Relaxed structures from a DFT study of these cases:
- MoO2Cl2 adsorbed on a full inhibitor layer of hexanethiol (bound by HexSH → C6H13S* + ½ H2; 5.9 per nm²) on bare Mo(110)
- the reaction MoO2Cl2 → MoO2Cl2* (between the inhibitors) at a full inhibitor layer of hexanethiol (bound by HexSH → C6H13S* + ½ H2; 5.9 per nm²) on bare Mo(110)
- the reaction [C6H13S]* + MoO2Cl2 → Cl* + [C6H13S]MoO2Cl* at a full inhibitor layer of hexanethiol (bound by HexSH → C6H13S* + ½ H2; 5.9 per nm²) on bare Mo(110)
- MoO2Cl2 adsorbed on a full inhibitor layer of hexanethiol (bound by HexSH → C6H13S* + ½ H2; 5.9 per nm²), less one molecule per cell, on bare Mo(110)
- the reaction MoO2Cl2 → MoOCl2* + O* at a full inhibitor layer of hexanethiol (bound by HexSH → C6H13S* + ½ H2; 5.9 per nm²), less one molecule per cell, on bare Mo(110)
- the reaction MoO2Cl2 → MoO2Cl* + Cl* at a full inhibitor layer of hexanethiol (bound by HexSH → C6H13S* + ½ H2; 5.9 per nm²), less one molecule per cell, on bare Mo(110)
- the reaction MoO2Cl2 → MoO2Cl2* (between the inhibitors) at a full inhibitor layer of hexanethiol (bound by HexSH → C6H13S* + ½ H2; 5.9 per nm²), less one molecule per cell, on bare Mo(110)
- the reaction [C6H13S]* + MoO2Cl2 → Cl* + [C6H13S]MoO2Cl* at a full inhibitor layer of hexanethiol (bound by HexSH → C6H13S* + ½ H2; 5.9 per nm²), less one molecule per cell, on bare Mo(110)

They can include metastable forms and reference structures, such as a clean host or a free molecule. Learned potentials proposed many of the starting structures, and made any amorphous part.

A slab (C54Cl2H117Mo89O2S9), relaxed in r2SCAN+rVV10 with the first 44 atoms held:
273
Lattice="12.9631 0 0 -6.1003 11.8623 0 0 0 35" pbc="T T F"
Mo 6.482 0 6
Mo 9.15 0.539 6
Mo 11.819 1.078 6
Mo 1.525 1.618 6
Mo 4.194 2.157 6
Mo 6.863 2.696 6
Mo 9.532 3.235 6
Mo -0.762 3.774 6
Mo 1.906 4.314 6
Mo 4.575 4.853 6
Mo 7.244 5.392 6
Mo -3.05 5.931 6
Mo -0.381 6.47 6
Mo 2.288 7.01 6
Mo 4.957 7.549 6
Mo 7.625 8.088 6
Mo -2.669 8.627 6
Mo 0 9.166 6
Mo 2.669 9.706 6
Mo 5.338 10.245 6
Mo -4.957 10.784 6
Mo -2.288 11.323 6
Mo 0 0 8.223
Mo 2.669 0.539 8.223
Mo 5.338 1.078 8.223
Mo 8.007 1.618 8.223
Mo 10.676 2.157 8.223
Mo 0.381 2.696 8.223
Mo 3.05 3.235 8.223
Mo 5.719 3.774 8.223
Mo 8.388 4.314 8.223
Mo -1.906 4.853 8.223
Mo 0.763 5.392 8.223
Mo 3.431 5.931 8.223
Mo 6.1 6.47 8.223
Mo 8.769 7.01 8.223
Mo -1.525 7.549 8.223
Mo 1.144 8.088 8.223
Mo 3.813 8.627 8.223
Mo 6.482 9.166 8.223
Mo -3.813 9.706 8.223
Mo -1.144 10.245 8.223
Mo 1.525 10.784 8.223
Mo 4.194 11.323 8.223
Mo 9.138 0.533 10.443
Mo 4.214 2.137 10.417
Mo -0.741 3.733 10.412
Mo 1.893 4.288 10.43
Mo 4.565 4.878 10.436
Mo -3.036 5.924 10.427
Mo -0.393 6.484 10.426
Mo 2.305 7.008 10.415
Mo 7.599 8.081 10.411
Mo -2.642 8.62 10.444
Mo 6.528 0.008 10.456
Mo 11.807 1.086 10.467
Mo 1.545 1.613 10.47
Mo 6.877 2.738 10.462
Mo 9.516 3.225 10.485
Mo 7.26 5.406 10.479
Mo 4.955 7.557 10.521
Mo 0 9.157 10.45
Mo 2.687 9.731 10.47
Mo 5.333 10.247 10.463
Mo -4.957 10.796 10.47
Mo -2.261 11.325 10.463
Mo -0.01 0.064 12.534
Mo 3.122 3.28 12.504
Mo -1.815 4.797 12.523
Mo 0.738 5.412 12.517
Mo -3.81 9.697 12.543
Mo 5.355 1.167 12.577
Mo 10.665 2.112 12.624
Mo 8.692 7.15 12.609
Mo 1.112 8.13 12.561
Mo 3.723 8.609 12.616
Mo 1.498 10.81 12.605
Mo 5.751 3.836 12.652
Mo 8.497 4.402 12.681
Mo 3.306 5.878 12.682
Mo 5.938 6.463 12.721
Mo -1.559 7.501 12.702
Mo -1.143 10.351 12.664
Mo 8.019 1.657 12.772
Mo 6.562 9.263 12.823
Mo 4.255 11.277 12.824
Mo 2.785 0.578 12.892
Mo 0.367 2.743 12.902
O 1.075 1.035 14.033
O -2.738 10.705 13.964
S 1.876 4.243 14.339
S -2.936 5.963 14.274
S 7.284 3.291 14.437
S -0.263 8.667 14.433
S 4.257 7.06 14.474
Cl 7.228 7.509 14.543
Mo -4.808 10.899 14.525
S 8.692 0.045 14.554
S 4.22 1.57 14.685
S 5.786 10.615 14.71
S -1.362 2.901 14.753
H 0.797 10.703 15.669
H 2.36 9.895 15.819
H -1.695 11.266 15.813
H -0.069 6.794 15.888
C 1.849 10.856 15.915
H 11.256 0.843 16.003
H 1.889 2.638 16.031
H 4.458 5.297 16.042
C 4.532 0.439 16.133
C 2.036 3.717 16.105
H 10.14 4.556 16.117
C -2.886 5.644 16.097
C 0.01 7.869 16.073
H 4.262 9.391 16.077
C 4.521 6.378 16.171
H 5.921 8.787 16.197
C 5.297 9.678 16.236
C 11.719 1.792 16.267
C 7.498 3.08 16.263
H 1.05 8.093 16.327
H 5.581 0.605 16.398
H 7.717 2.017 16.354
H 3.081 3.882 16.375
H -1.914 6.025 16.415
H 5.555 6.63 16.426
H -0.18 1.614 16.456
H 8.399 3.629 16.523
H 7.99 5.854 16.583
Cl -4.314 9.757 16.572
H 5.383 3.207 16.663
H 0.06 4.237 16.754
H -1.973 8.233 16.835
H 2.568 0.697 16.946
H 2.538 6.7 16.922
C 8.961 6.171 16.977
H 8.951 7.263 16.987
C 6.327 3.482 17.147
C 1.089 4.326 17.112
C -0.933 8.371 17.141
H 9.945 2.504 17.222
H 1.283 5.392 17.246
C 3.567 6.9 17.223
H 9.079 0.148 17.349
C 3.608 0.8 17.281
H 6.315 4.567 17.281
H 3.656 7.985 17.3
H -0.808 9.454 17.256
C 2.021 11.481 17.286
H 7.351 0.377 17.429
H 6.317 11.157 17.429
H 3.744 1.855 17.546
C 11.012 2.437 17.457
C 5.517 10.419 17.538
H -1.606 3.468 17.587
H 4.608 10.966 17.785
H 0.941 2.56 18.329
H -0.833 6.593 18.347
H 1.033 9.832 18.253
H -2.49 10.755 18.258
H 6.263 1.713 18.359
C 1.275 3.597 18.44
H 9.053 4.526 18.364
C 9.152 5.617 18.39
H 2.777 9.804 18.416
C 1.905 10.471 18.422
C 6.455 2.781 18.501
C -0.654 7.67 18.463
C -2.306 11.8 18.521
H 3.582 5.213 18.559
C 3.864 6.27 18.58
H 6.901 9.137 18.562
H 10.799 0.683 18.7
H 2.348 3.528 18.661
H -2.781 5.806 18.717
H 4.949 6.284 18.747
H 0.413 7.762 18.701
H 5.24 8.589 18.658
C 5.871 9.483 18.693
C 11.163 1.705 18.794
H 7.496 2.85 18.841
H -1.264 11.86 18.867
H -0.74 1.616 19.056
H 7.163 6.065 19.107
H 1.822 0.323 19.27
H 4.502 3.245 19.303
H -0.492 4.326 19.438
C 8.202 6.166 19.447
H -2.533 8.205 19.37
C 2.855 0.349 19.646
C 5.551 3.279 19.621
C 0.583 4.241 19.63
H 2.115 7.064 19.573
H 8.37 7.242 19.581
C -1.467 8.204 19.631
H 9.332 2.379 19.687
H 5.771 4.329 19.842
H 0.946 5.268 19.755
C 3.191 6.963 19.756
H 3.575 7.987 19.837
H -1.203 9.254 19.807
C 1.77 11.147 19.779
H 0.863 11.762 19.778
H 3.048 1.392 19.928
C 10.401 2.367 19.938
H 2.602 11.848 19.926
H 10.692 3.419 20.038
C 5.698 10.15 20.049
H 6.268 11.087 20.078
H 4.645 10.438 20.17
H 8.174 4.367 20.611
H -3.424 10.302 20.603
H 5.449 1.404 20.659
H -1.517 6.352 20.71
H 0.946 9.413 20.738
H 0.438 2.439 20.785
C 8.383 5.43 20.772
C 5.725 2.44 20.884
C 0.817 3.457 20.913
C -1.245 7.396 20.902
C 1.709 10.171 20.945
C -3.147 11.325 20.879
H 2.956 5.24 21.011
H 2.657 9.628 21.008
H 6.79 2.415 21.146
H 1.897 3.344 21.064
H 9.439 5.482 21.062
C 3.421 6.229 21.069
H -0.173 7.38 21.133
H 5.667 8.272 21.093
H 10.311 0.61 21.185
H 4.494 6.042 21.183
H 7.196 9.116 21.188
C 6.111 9.267 21.219
H -2.102 11.276 21.211
C 10.575 1.668 21.284
H 11.632 1.68 21.57
H 1.033 0.03 21.698
H 6.463 5.914 21.65
H 3.85 2.942 21.844
C 7.522 5.946 21.913
H -3.091 7.974 21.877
H -0.885 4.231 22.008
C -4.027 11.809 22.023
C 4.917 2.929 22.076
C 0.192 4.101 22.141
C -2.021 7.923 22.1
H 8.673 2.228 22.158
H 7.762 6.982 22.161
H 1.85 7.227 22.189
H 0.621 5.09 22.324
C 2.909 6.976 22.292
C 1.419 10.848 22.276
H 0.451 11.356 22.257
H 2.388 0.935 22.369
C 9.739 2.299 22.389
H 5.205 3.942 22.362
H 3.453 7.913 22.434
H -1.695 8.931 22.367
H 9.974 3.359 22.512
H 2.179 11.599 22.506
C 5.702 9.843 22.568
H 4.616 9.963 22.626
H 6.145 10.828 22.729
H 7.658 5.345 22.815
H 5.06 2.282 22.944
H -3.996 11.129 22.877
H 0.346 3.496 23.037
H -1.894 7.283 22.976
H 1.403 10.128 23.097
H 3.025 6.382 23.2
H 9.902 1.805 23.349
H 6.01 9.198 23.394

A slab (C48ClH104Mo88S8), relaxed in r2SCAN+rVV10 with the first 44 atoms held:
249
Lattice="12.9631 0 0 -6.1003 11.8623 0 0 0 35" pbc="T T F"
Mo 6.482 0 6
Mo 9.15 0.539 6
Mo 11.819 1.078 6
Mo 1.525 1.618 6
Mo 4.194 2.157 6
Mo 6.863 2.696 6
Mo 9.532 3.235 6
Mo -0.762 3.774 6
Mo 1.906 4.314 6
Mo 4.575 4.853 6
Mo 7.244 5.392 6
Mo -3.05 5.931 6
Mo -0.381 6.47 6
Mo 2.288 7.01 6
Mo 4.957 7.549 6
Mo 7.625 8.088 6
Mo -2.669 8.627 6
Mo 0 9.166 6
Mo 2.669 9.706 6
Mo 5.338 10.245 6
Mo -4.957 10.784 6
Mo -2.288 11.323 6
Mo 0 0 8.223
Mo 2.669 0.539 8.223
Mo 5.338 1.078 8.223
Mo 8.007 1.618 8.223
Mo 10.676 2.157 8.223
Mo 0.381 2.696 8.223
Mo 3.05 3.235 8.223
Mo 5.719 3.774 8.223
Mo 8.388 4.314 8.223
Mo -1.906 4.853 8.223
Mo 0.763 5.392 8.223
Mo 3.431 5.931 8.223
Mo 6.1 6.47 8.223
Mo 8.769 7.01 8.223
Mo -1.525 7.549 8.223
Mo 1.144 8.088 8.223
Mo 3.813 8.627 8.223
Mo 6.482 9.166 8.223
Mo -3.813 9.706 8.223
Mo -1.144 10.245 8.223
Mo 1.525 10.784 8.223
Mo 4.194 11.323 8.223
Mo 9.164 0.515 10.434
Mo 1.532 1.622 10.443
Mo 4.22 2.128 10.438
Mo -0.739 3.751 10.435
Mo 4.559 4.865 10.439
Mo 7.27 5.371 10.418
Mo -0.399 6.494 10.437
Mo 2.303 6.996 10.423
Mo 4.947 7.546 10.446
Mo 7.609 8.107 10.445
Mo 2.656 9.715 10.446
Mo 11.825 1.088 10.457
Mo 6.878 2.693 10.466
Mo 9.526 3.236 10.472
Mo 1.916 4.314 10.461
Mo -3.049 5.933 10.453
Mo -2.671 8.631 10.456
Mo -0.017 9.17 10.468
Mo 5.362 10.235 10.455
Mo -4.965 10.79 10.476
Mo -2.284 11.335 10.456
Mo 0.399 11.858 10.463
Mo -1.87 4.87 12.549
Mo 6.102 6.468 12.543
Mo 2.685 0.567 12.644
Mo 7.989 1.649 12.608
Mo 10.687 2.129 12.642
Mo 3.029 3.271 12.582
Mo 5.722 3.803 12.568
Mo 0.761 5.425 12.575
Mo 8.744 7.047 12.558
Mo 1.119 8.098 12.574
Mo 3.769 8.643 12.556
Mo -3.85 9.742 12.592
Mo -1.167 10.255 12.596
Mo 4.16 11.361 12.611
Mo -6.071 11.843 12.617
Mo 5.284 1.096 12.685
Mo 0.354 2.682 12.691
Mo 6.433 9.133 12.703
Mo 1.518 10.804 12.701
Mo 8.434 4.37 12.761
Mo 3.463 5.968 12.781
Mo -1.552 7.54 12.754
S 7.129 3.033 14.388
S 2.138 4.56 14.39
S 9.875 5.853 14.363
S 4.895 7.401 14.379
S -0.201 8.798 14.449
S 2.85 11.627 14.634
S 3.879 1.143 14.704
S -1.05 2.656 14.711
Cl 7.569 10.284 14.652
H 11.709 0.358 15.52
H -2.403 10.717 15.545
H 2.68 9.408 15.614
H -0.129 6.878 15.837
C 12.005 1.306 15.977
H 5.42 5.804 16.031
C 2.952 10.387 16.019
C -2.167 11.682 16
H 7.361 1.472 16.118
H 2.328 2.968 16.097
H 10.163 4.281 16.083
C 10.025 5.363 16.143
C 5.221 6.875 16.136
C -0.053 7.938 16.096
C 7.278 2.559 16.17
C 2.297 4.058 16.168
H 0.089 1.237 16.287
H 4.005 10.36 16.318
H 6.15 7.378 16.419
H 0.97 8.135 16.427
H -1.135 11.653 16.367
H 8.237 2.955 16.51
H 3.284 4.402 16.49
H -1.998 5.798 16.486
H 5.176 2.746 16.561
H 0.218 4.37 16.603
H 7.925 5.402 16.59
H 1.94 0.156 16.696
H 3.142 6.839 16.671
H -2.081 8.212 16.748
H 10.061 1.675 16.777
H 1.009 10.832 16.797
C 8.866 5.735 17.042
C 2.958 0.199 17.099
C 11.098 1.693 17.132
C 6.125 2.971 17.061
C 1.188 4.517 17.093
H 8.795 6.825 17.148
C 4.097 7.151 17.112
C -1.065 8.361 17.137
H 6.147 4.051 17.243
C 2.048 10.84 17.151
H 1.283 5.586 17.308
H 4.024 8.225 17.292
H -0.966 9.433 17.334
H 8.38 0.021 17.392
H 3.132 1.242 17.387
H 11.311 2.732 17.416
H 1.075 2.65 18.146
H -3.211 10.14 18.073
H 4.926 11.634 18.124
H 6.152 1.134 18.169
H 4.321 5.335 18.246
H -0.965 6.504 18.227
H 1.948 8.962 18.212
H 9.126 3.985 18.262
C -3.045 11.188 18.342
C 11.235 0.82 18.373
C 6.218 2.209 18.382
C 1.249 3.706 18.388
C 9.072 5.072 18.404
C 4.329 6.416 18.432
C -0.871 7.577 18.433
C 2.165 10.014 18.426
H 12.274 0.85 18.722
H -2.023 11.247 18.742
H 7.212 2.367 18.822
H 2.267 3.757 18.795
H 10.053 5.365 18.798
H 5.335 6.65 18.802
H 0.158 7.719 18.786
H 3.204 10.041 18.78
H 4.161 2.412 18.988
H -0.757 4.108 19.073
H 7.025 5.082 19.077
H 2.298 6.616 19.131
H -5.054 11.434 19.056
H 9.271 1.228 19.151
H -2.868 7.837 19.194
H 0.201 10.455 19.18
C 5.16 2.573 19.413
C -4.034 11.599 19.424
C 10.312 1.282 19.494
C 0.268 4.143 19.467
C 8.012 5.372 19.454
C 3.316 6.748 19.521
C -1.835 7.965 19.545
C 1.24 10.506 19.532
H 2.153 0.817 19.605
H 5.223 3.642 19.647
H 7.964 6.454 19.639
H 10.504 2.344 19.699
H 0.456 5.19 19.733
H 1.437 11.568 19.727
H 3.404 7.805 19.79
H -1.724 9.032 19.767
H 5.256 0.694 20.444
H 0.187 2.23 20.435
H 3.356 4.838 20.501
H -3.899 9.773 20.543
H 8.345 3.562 20.556
H -1.721 6.089 20.578
H 1.211 8.655 20.617
H 4.216 11.286 20.572
C 5.302 1.76 20.695
C 0.363 3.274 20.716
C -3.843 10.849 20.735
C 10.461 0.49 20.785
C 8.29 4.637 20.761
C 3.491 5.892 20.768
C -1.631 7.153 20.817
C 1.37 9.718 20.828
H 11.488 0.59 21.15
H 6.302 1.929 21.114
H 1.39 3.315 21.098
H 9.282 4.925 21.127
H 4.525 5.984 21.12
H -2.83 11.039 21.11
H -0.602 7.294 21.171
H 2.4 9.798 21.197
H 3.243 1.902 21.348
H 8.455 0.853 21.525
H -1.636 3.663 21.459
H 6.264 4.557 21.522
H 7.088 10.971 21.471
H 1.496 6.176 21.568
H -3.64 7.396 21.597
H -0.633 10.094 21.563
C 4.246 2.081 21.742
C -0.605 3.677 21.819
C 7.252 4.895 21.843
C -4.864 11.226 21.798
C 9.489 0.935 21.87
C 2.535 6.257 21.895
C -2.605 7.511 21.931
C 0.401 10.172 21.911
H 1.256 0.437 22.004
H 9.661 1.978 22.145
H 4.298 3.129 22.05
H 7.178 5.961 22.074
H -0.396 4.688 22.179
H 2.695 7.285 22.23
H 0.576 11.214 22.188
H -2.477 8.548 22.25
H 4.366 1.464 22.635
H -0.543 2.999 22.673
H -4.678 10.703 22.739
H 9.586 0.33 22.774
H 7.498 4.37 22.768
H 2.662 5.6 22.758
H -2.466 6.871 22.805
H 0.493 9.565 22.814

A molecule (C6ClH13MoO2S), relaxed in r2SCAN+rVV10:
24
C6ClH13MoO2S
C -0.966 -0.218 2.833
C 0.118 -0.106 1.77
C 0.286 -1.396 0.975
C 1.427 -1.362 -0.041
C 1.336 -0.248 -1.087
C 0.067 -0.346 -1.915
S 0.023 0.901 -3.273
H -1.078 0.713 3.39
H -0.737 -1.012 3.547
H -1.933 -0.451 2.38
H 1.075 0.15 2.241
H -0.12 0.724 1.099
H 0.467 -2.223 1.67
H -0.66 -1.638 0.476
H 1.486 -2.329 -0.552
H 2.375 -1.241 0.494
H 2.2 -0.306 -1.754
H 1.374 0.732 -0.606
H -0.008 -1.308 -2.428
H -0.83 -0.239 -1.302
Mo -1.146 2.541 -2.183
O -0.533 2.647 -0.612
O -0.866 3.978 -3.013
Cl -3.358 2.038 -2.11

A slab (C48Cl2H104Mo89O2S8), relaxed in r2SCAN+rVV10 with the first 44 atoms held:
253
Lattice="12.9631 0 0 -6.1003 11.8623 0 0 0 32.5" pbc="T T F"
Mo 6.482 0 6
Mo 9.15 0.539 6
Mo 11.819 1.078 6
Mo 1.525 1.618 6
Mo 4.194 2.157 6
Mo 6.863 2.696 6
Mo 9.532 3.235 6
Mo -0.762 3.774 6
Mo 1.906 4.314 6
Mo 4.575 4.853 6
Mo 7.244 5.392 6
Mo -3.05 5.931 6
Mo -0.381 6.47 6
Mo 2.288 7.01 6
Mo 4.957 7.549 6
Mo 7.625 8.088 6
Mo -2.669 8.627 6
Mo 0 9.166 6
Mo 2.669 9.706 6
Mo 5.338 10.245 6
Mo -4.957 10.784 6
Mo -2.288 11.323 6
Mo 0 0 8.223
Mo 2.669 0.539 8.223
Mo 5.338 1.078 8.223
Mo 8.007 1.618 8.223
Mo 10.676 2.157 8.223
Mo 0.381 2.696 8.223
Mo 3.05 3.235 8.223
Mo 5.719 3.774 8.223
Mo 8.388 4.314 8.223
Mo -1.906 4.853 8.223
Mo 0.763 5.392 8.223
Mo 3.431 5.931 8.223
Mo 6.1 6.47 8.223
Mo 8.769 7.01 8.223
Mo -1.525 7.549 8.223
Mo 1.144 8.088 8.223
Mo 3.813 8.627 8.223
Mo 6.482 9.166 8.223
Mo -3.813 9.706 8.223
Mo -1.144 10.245 8.223
Mo 1.525 10.784 8.223
Mo 4.194 11.323 8.223
Mo 11.803 1.103 10.433
Mo 4.217 2.126 10.433
Mo -0.733 3.746 10.434
Mo 4.556 4.864 10.443
Mo 7.266 5.377 10.439
Mo -3.039 5.931 10.443
Mo -0.392 6.49 10.427
Mo 2.311 6.991 10.421
Mo 7.604 8.113 10.431
Mo -2.647 8.613 10.429
Mo 2.657 9.719 10.448
Mo -2.31 11.331 10.439
Mo 6.491 0.007 10.496
Mo 9.147 0.525 10.454
Mo 1.549 1.612 10.469
Mo 6.877 2.711 10.472
Mo 9.507 3.232 10.495
Mo 1.917 4.303 10.457
Mo 4.955 7.553 10.464
Mo -0.009 9.165 10.451
Mo 5.354 10.238 10.45
Mo -4.975 10.784 10.455
Mo -1.858 4.869 12.545
Mo 12.933 0.015 12.585
Mo 5.251 1.045 12.595
Mo 10.694 2.159 12.646
Mo 3.053 3.202 12.627
Mo 5.71 3.755 12.581
Mo 0.782 5.418 12.559
Mo 6.118 6.49 12.56
Mo 8.744 7.073 12.56
Mo 1.151 8.073 12.554
Mo 3.798 8.64 12.574
Mo -3.823 9.697 12.558
Mo -1.171 10.271 12.611
Mo 4.187 11.35 12.599
Mo 2.671 0.556 12.664
Mo 0.345 2.701 12.712
Mo 8.452 4.405 12.738
Mo 1.482 10.765 12.716
Mo 8 1.617 12.765
Mo 3.468 5.951 12.757
Mo -1.524 7.548 12.751
Mo 6.461 9.169 12.762
S -2.976 6.004 14.321
S 7.13 3.209 14.396
S 2.09 4.521 14.368
S 4.848 7.355 14.401
S -0.14 8.93 14.367
S -5.076 10.632 14.361
S 2.789 11.82 14.493
S -1.109 2.792 14.701
H 11.56 0.558 15.639
H 4.709 2.779 15.8
H 2.599 9.9 15.884
H 4.726 5.649 16.041
C 11.817 1.531 16.067
H 1.767 2.939 16.065
C 1.981 4.008 16.146
C 10.018 5.683 16.132
H -0.058 7.342 16.104
C -0.136 8.432 16.147
C 2.695 10.958 16.14
H 5.643 1.352 16.176
C 6.772 3.177 16.205
H 10.095 4.596 16.194
C 4.817 6.733 16.161
C -4.943 10.603 16.211
H 7.899 5.905 16.312
H -0.019 4.715 16.426
H -2.257 8.534 16.411
H -4.005 10.084 16.42
H -0.136 1.481 16.483
C 5.497 2.4 16.463
H 6.67 4.224 16.501
H -2.016 6.115 16.509
H 2.752 7.211 16.48
H 5.902 10.349 16.482
H -4.832 11.649 16.509
H 2.985 4.126 16.561
H 5.804 6.958 16.575
H 0.789 8.824 16.573
H 3.679 11.117 16.588
H 0.616 11.247 16.585
H 9.813 1.991 16.654
H 7.643 2.751 16.708
H 6.836 8.874 16.667
C 8.8 6.2 16.862
H 8.801 7.296 16.881
C -1.351 8.884 16.921
C 6.836 9.946 16.893
H -1.404 9.98 16.931
C 0.929 4.714 16.975
C 3.707 7.308 17.013
C 1.589 11.451 17.047
C 10.816 2.024 17.1
H 1.215 5.757 17.143
H 7.761 0.676 17.153
H 3.879 8.38 17.164
H 11.023 3.082 17.299
H 3.019 1.873 17.605
C 5.059 2.495 17.919
H 4.111 0.561 17.992
H 0.464 2.958 18.117
C 3.867 1.602 18.245
H 4.81 3.537 18.161
H 8.785 4.54 18.224
H 3.402 5.539 18.206
H 10.611 0.23 18.299
C 0.769 3.993 18.312
C 8.781 5.636 18.278
H -1.253 7.245 18.312
C -1.29 8.341 18.346
H 1.602 9.72 18.338
C 10.82 1.296 18.438
C 3.642 6.598 18.364
C 6.894 10.19 18.399
C 1.669 10.81 18.431
H 5.895 2.236 18.581
H 6.939 11.27 18.571
H 6.668 5.763 18.655
H 1.746 3.923 18.806
H -1.217 4.674 18.8
H 9.714 5.913 18.787
H 4.635 6.61 18.826
H -3.392 8.447 18.781
H -0.348 8.654 18.81
H 7.834 9.79 18.798
H 4.781 9.965 18.768
H 11.823 1.349 18.877
H 1.646 7.234 18.888
H 2.657 11.009 18.862
H 8.803 1.832 18.975
H -0.395 11.117 18.968
C 7.605 6.089 19.124
H 7.572 7.187 19.145
H 5.716 8.523 19.109
C -2.446 8.774 19.23
C 5.731 9.617 19.195
C -0.226 4.63 19.272
C 2.644 7.196 19.347
H -2.489 9.871 19.267
C 9.811 1.9 19.41
C 0.598 11.305 19.395
H 6.779 0.531 19.5
H 1.363 1.216 19.463
H 10.017 2.972 19.517
H 0.064 5.668 19.47
H 2.923 8.234 19.56
C 3.46 1.7 19.708
H -3.724 11.685 19.837
H 3.287 2.75 19.966
C 2.224 0.884 20.051
H 4.302 1.383 20.331
H -0.585 2.829 20.382
H 2.295 5.371 20.434
H 7.638 4.458 20.524
C 7.676 5.552 20.547
C -0.317 3.871 20.592
C 2.578 6.406 20.649
H -2.29 7.124 20.591
C -2.34 8.217 20.644
H 9.643 0.176 20.675
H 0.625 9.574 20.666
C 5.803 10.019 20.664
H 5.836 11.113 20.726
C 9.804 1.253 20.788
C 0.684 10.663 20.773
H 8.648 5.82 20.978
H 1.96 0.983 21.106
H 0.673 3.835 21.058
H -2.318 4.529 21.121
H 5.59 5.758 21.056
H 3.581 6.349 21.084
H 8.515 8.299 21.114
H -1.394 8.542 21.089
H 6.751 9.669 21.085
H 3.686 9.835 21.099
H 10.797 1.361 21.241
H 1.67 10.868 21.204
H 7.75 1.779 21.274
H 0.618 7.106 21.262
H -1.392 10.996 21.315
C 6.563 6.079 21.434
H 6.569 7.172 21.468
H 4.622 8.399 21.497
C -3.498 8.639 21.534
C 4.644 9.491 21.496
C -1.32 4.469 21.566
H -3.548 9.726 21.629
C 8.748 1.839 21.714
C 1.624 6.996 21.676
C -0.392 11.157 21.728
H 5.817 0.365 21.918
H 8.946 2.893 21.92
H -1.028 5.479 21.86
O 5.448 3.131 22.016
H 1.957 7.985 22
O 2.689 3.502 22.337
H -1.398 3.871 22.476
H 6.651 5.711 22.456
H -3.412 8.219 22.537
H 4.711 9.823 22.534
H 1.555 6.357 22.558
H 8.718 1.315 22.672
H -0.344 10.645 22.691
Mo 4.176 3.294 23.128
Cl 4.088 1.452 24.459
Cl 4.549 5.073 24.497
